Computed values

Compound; Space group; System; Functional; Remark; Result
In6P3BiSb2; P3m1; -; DFT (r2SCAN); -; "crystal density 5.548 g/cc; avg. NN distance rNN 2.641 Å; lattice constant a 4.421 Å; lattice constant c 21.83 Å; avg. NN distance at the Bi site (4 neighbors) 2.849 Å"
orthorhombic Ga2AlNP2; Imm2; under an applied pressure of 2 GPa; DFT (PBEsol); -; volume 16.3 Å³/atom
tetragonal RuIn3; P42/mnm; +0.8% [110] uniaxial strain; DFT (PBEsol); without LO-TO splitting; highest-frequency Γ mode without LO–TO splitting 248 cm^-1
tetragonal ordered In0.8Ga0.2As; I-4; -; rev-vdW-DF2; -; E_f -0.21 eV/atom
Sn6Se2TeS3; C2; -; DFT (r2SCAN); -; theoretical band gap 0.00 eV
LuBiO4; C2/c; on the lattice of ScBiO4; DFT (PBEsol); -; lowest zone-centre optic mode frequency (negative when imaginary) 76.09 cm^-1
tetragonal ordered Cd0.5Zn0.5SiAs2; I-4; -; DFT (PBEsol); -; electron effective mass m* 0.07 m_0
tetragonal TaIr2Ni; P4/mmm; -; hybrid DFT (HSE06); -; elastic Debye temperature θD 396.9 K